{"compound": "Ti(cyclo[CCHCHCHCH])(CH3)2Cp adsorbed on Si-terminated C54-TiSi2(111)", "method": "rev-vdW-DF2", "closest C(ads)–Si(surf) contact [Å]": 1.89, "closest C(ads)–Ti(surf) contact [Å]": 2.56, "maximum Ti–C bond distance in the adsorbate [Å]": 2.46, "d_max(C-C) within the adsorbate [Å]": 1.45}